NaICl2 in C2/c, +2% biaxial strain in the (001) plane, other dimensions held by PBE0 => calculated E_g 3.40 eV
PtW in Pmma by DFT-LDA => calculated E_g 0.00 eV
AgAl₅ in P2/m by MS2 => calculated E_g 0.00 eV
AlBiLaO₆Sc in R3 by HSE06 hybrid DFT => calculated E_g 4.04 eV
MoN in P6₃/mmc, -0.75% [0001] uniaxial strain by DFT-LDA => calculated E_g 0.00 eV; vs experiment: unstrained MoN (hexagonal, ordered, P63mc): band gap 0 eV (a metal, no gap)
AuPd in Pmma, keeping the AuAg lattice by HSE12s => calculated E_g 0.00 eV
Ba₂BiIrO₆ in P-1 by DFT (PBEsol) => calculated E_g 0.00 eV
Cl₄GaOOs in C2/m by HSE06 hybrid DFT => calculated E_g 0.00 eV